formula; system; theory; total net Bader charge summed over the adsorbate atoms [e]; adsorbate-induced work function change [eV]; largest harmonic frequency of the adsorbed species [cm^-1]
Ti(N(CH3)2)3Cp adsorbed on Si-terminated C54-TiSi2(111) precovered with 2.8 (Cp) per nm²; 1.82 nm² cell; rev-vdW-DF2; 0.00; -0.16; 3153